Computed values

1. N dangling bond (backed by three Ga) with S in place of the N near the interface of SiO2 on the polar faces of GaN, 1.0 Å into the GaN from interface 2, the N face, (000-1), of GaN against SiO2: HSE06 (remark: one site in one model; the defect moves or rebonds away from this site) total spin magnetization in charge state +2 0.00 μ_B, S–O bond length, the shortest bond of the S atom, in charge state +2 1.679 Å, partial charge of the sulfur atom from intrinsic atomic orbitals, charge state +2 0.41 e
2. hydrogen at the coincidence-lattice interface of ruthenium (0001) with the nitrogen-terminated (111) face of TiN, one solute atom per 1.01 nm², matched at 16:13 surface cells, rotated by 13.9°, TiN strained by 0.3% and 0.3%: RPBE (remark: not checked against measurements; an idealized interface, with no sites tried inside the TiN) ΔE_seg for the lowest-energy segregation site, bulk Ru interstitial reference (negative = attractive) 0.08 eV